According to HSE06 on r²SCAN geometries, an O atom (bonded to 1 In and 2 Ga; 3.83 Å from the defect) at interstitial H (charge -1; as H on metal; nearest metals In at 1.8 Å, In at 2.9 Å, Zn at 3.3 Å, In at 3.4 Å and Zn at 3.5 Å) in a-InGaZnO4 (low density, 5.24 g/cc) (remark: such values missed their lab check; a learned potential made the glass; usually not the lowest form at this charge) has a ¹⁷O quadrupole coupling constant (C_Q) of 4.93 MHz.